Crystal  Symmetry  System  Method  Remark  Result
SiF2I2_ads → SiF2I_ads + I_ads on silicon-terminated CoSi2(111)  -  -  rev-vdW-DF2  this method missed its lab check  intrinsic activation energy of the surface step, from the adsorbed reactant 0.40 eV; E_a,app (from the gas-phase reactant) -0.07 eV
V_O near the a-HfO2/a-InGaZn4O7 interface  -  2.9 Å into the amorphous InGaZn4O7 from interface 2, total charge 0, reaction: the O vacancy + H2 → 2 H on its cations  RPBE  one path at one site in one model; the reactants have a lower arrangement; not checked against measurements  E_IS relative to neutral site + H2(g) 1.22 eV
gaseous Fe(CO)3(NH3)⁺  -  quartet, cation of: amminetricarbonyliron  ωB97M-V//ωB97X-D3(BJ)  a ground state's spin is unsure  electronic energy of the doublet relative to the quartet 0.22 eV
perovskite SrTiO3 with 3 Ba for Sr in 4 formula units  -  lowest arrangement found, (110) film at -2% biaxial strain, space group Pmm2, pseudocubic axes a ≤ b, single domain at 0 K and fixed strain  DFT (LDA)  the same calculation in r2SCAN+rVV10 missed its lab check; for one orientation of the dopants; seems to include a switch that may be irreversible; the cell is polar, so this may be a frozen ferroelectric's response; r2SCAN+rVV10 missed a lab check of how strain shifts anatase's soft mode; omits the quantum motion that keeps real SrTiO3 non-polar  induced polarization along the film normal at E = 1 MV/cm (softer bias polarity) 52.71 μC/cm2; dielectric energy storage density under 1 MV/cm perpendicular to the film for the softer field sign 2.81 J/cm³
Cu(111): BHOC(CH3)(CHC(CH3)(O))* -> BOC(CH3)(CHC(CH3)(O))* + H*  -  -  optB88-vdW//rev-vdW-DF2  not checked against measurements  Δ_rE for separately adsorbed species 0.04 eV
Si22C22O33H66 model of organosilicate glass (SiCOH) with a methyl-to-silicon ratio of 1  -  reaction Si-CH3 + H2O → Si-OH + CH4 of one molecule with one Si-CH3 bond, at one 1.84 Å bond picked as typical, with the attacked Si bonded to 3 O and 1 C, and the leaving C to 3 H and 1 Si at angles of 109°, 111° and 113° to the bond  rev-vdW-DF2 on r2SCAN+rVV10 geometries  the same calculation in r2SCAN+rVV10 missed its lab check on reaction energies; the glass is a bond-switching model  energy change on reaction (starting from the free gas and the empty glass, by-product lost to the gas phase, negative if energetically favoured) -1.07 eV
gas-phase ligand exchange between SiHCl3 and BH3 to form SiH2Cl2 and BH2Cl  -  -  PBE0-D3(BJ)//ωB97X-D3(BJ)  not checked against measurements  298 K activation enthalpy for the singlet channel measured from the separated-reactant asymptote 29.0 kJ/mol
NEt3 adsorbed on amorphous Si2N2O with 1.7 NH2, 3.4 OH and 3.4 NH per nm²  -  coverage 0.85 per nm², intact  r2SCAN+rVV10  not checked against measurements; one small patch, and a learned potential made the glass; the surface is metastable, as it has a lower form  energy of adsorption, negative when adsorption is favorable -0.86 eV
Au  Fm-3m  in shear on (111) along [11-2], other stresses relaxed  DFT-r2SCAN  -  shortest interatomic distance d(Au–Au) at the highest stress for pairs that were neighbours before straining 2.88 angstrom; largest separation of initially neighboring gold atoms at the highest stress reached 3.04 angstrom
the reaction TiBr4(g) + 11/6 (CH3)2NNH2(g) → TiN(s) + 11/6 CH3NCH2(g) + 1/6 N2(g) + 4 HBr(g) + 1/2 NH3(g)  -  -  r2SCAN+rVV10//rev-vdW-DF2  this method missed its lab check, putting depositions too far uphill  ZPE-uncorrected reaction energy (electronic energies only) 1.95 eV; free energy change of the reaction at 200 °C, 1 bar of each gas -1.13 eV; free energy change of the reaction at 300 °C, 1 bar of each gas -1.64 eV; free energy change of the reaction at 400 °C, 1 bar of each gas -2.15 eV
isolated slab with 8 metal-atom layers built from bulk P42/nmc ZrO2 in the (112) orientation  -  indexed on a 3.6 × 3.6 × 5.2 Å cell, with 5 H2O taken up on each face per 37 Å² cell  PBEsol on r2SCAN+rVV10 geometries  not checked against measurements; it may have no barrier to the lower form; only metastable  relative energy (references: bulk monoclinic P21/c and free H2O, 0 K) -159.9 meV per cation
H-covered Si(001)-2×1, with its top three layers of Ge  -  reaction H* + H* → H2(g) (recombinative desorption; both atoms leave one Ge atom) with both atoms from the first of two neighbouring top atoms that aren't dimerised (GeH-H and GeH-H), 2.36 nm² cell  transition-state theory on r2SCAN+rVV10  this method missed its lab check on barriers  log10 k (k in s⁻¹) at 400 °C 1.8; log10 k (k in s⁻¹) at 600 °C 4.5; log10 k (k in s⁻¹) at 800 °C 6.3; log10 k (k in s⁻¹) at 1000 °C 7.5
gas-phase reaction Ti(NMe2)4(OMe2) → Ti(NMe2)4 + Me2O  -  -  PBE0-D3(BJ)  a ligand is only loosely held  Ti-O internuclear distance to the outgoing ligand in the undissociated reactant 4.609 angstrom; total Wiberg-Mayer bond order to the leaving ligand 0.00; net Bader charge on the leaving group in the reactant -0.01 e; electronic dissociation energy to frozen fragments 22 kJ/mol
gas-phase dissociation GaMe(SH) → Ga(SH) + CH3  -  -  B2GP-PLYP-D3(BJ)//ωB97X-D3(BJ)  not checked against measurements  D_0 1.12 eV
amorphous Ta2O5 surface with an OH density of 4.7 nm⁻²  -  (2,4-dimethylpentadienyl)(ethylcyclopentadienyl)ruthenium adsorbed, 1.27 nm² cell, gas at 10 Pa  transition-state theory on HSE06-D3(BJ)//r2SCAN+rVV10  not checked against measurements; one patch of a glass that a learned potential made; the slab has a lower form  log10 of the fractional coverage of physisorbed or chemisorbed intact molecules in equilibrium with the gas at 250 °C, not counting reactions -0.1
gas-phase formation of Al(CH3)2I and CH4 from Al(CH3)3 and HI by protonolysis  -  -  PBE0-D3(BJ)//ωB97X-D3(BJ)  -  enthalpy of reaction at 298 K -164.1 kJ/mol